DFT results

## HgMg2Se6Zn3 [P3m1, trigonal]
r²SCAN results
remark: without LO-TO splitting
highest Γ-point phonon frequency: 326 cm⁻¹

## AlB7N8 [P3m1, trigonal], under biaxial strain of +1% in the (0001) plane
GGA-PBEsol results
remark: without LO-TO splitting
highest Γ-point phonon frequency: 1250 cm⁻¹

## LaMg4Y [F-43m, cubic], under biaxial strain of -1.5% in the (110) plane
GGA-PBEsol results
remark: without LO-TO splitting
highest Γ-point phonon frequency: 332 cm⁻¹

## fluorite-type Cl2Sr, under biaxial strain of +2.4% in the (111) plane
GGA-PBEsol results
remark: without LO-TO splitting
highest Γ-point phonon frequency: 178 cm⁻¹

## MoZn2Ga [P4/mmm]
GGA-PBEsol results
remark: without LO-TO splitting
highest Γ-point phonon frequency: 249 cm⁻¹

## N2Nb4SSn [P-6m2, hexagonal]
GGA-PBEsol results
remark: without LO-TO splitting
highest Γ-point phonon frequency: 529 cm⁻¹

## SrPdCl6 [R-3]
GGA-PBEsol results
remark: without LO-TO splitting
highest Γ-point phonon frequency: 334 cm⁻¹

## Co3Cr2Ta6V [Immm, orthorhombic]
GGA-PBEsol results
remark: without LO-TO splitting
highest Γ-point phonon frequency: 287 cm⁻¹

## Au2SbAsS4 [P1], -3% biaxial strain in the (010) plane, other dimensions held
r²SCAN results
remark: without LO-TO splitting
highest Γ-point phonon frequency: 426 cm⁻¹

## AgCuPtZn [P4mm, tetragonal]
PET-MAD-S 1.6 (machine-learned potential) results
remark: without LO-TO splitting
highest Γ-point phonon frequency: 205 cm⁻¹

## Ag2Cu [I4/mmm, tetragonal]
SevenNet-l3i5 (machine-learned potential) results
remark: without LO-TO splitting
highest Γ-point phonon frequency: 170 cm⁻¹

## O4SiTi [I-4, tetragonal]
rigid-ion Morse (force field) results
remark: without LO-TO splitting
highest Γ-point phonon frequency: 1057 cm⁻¹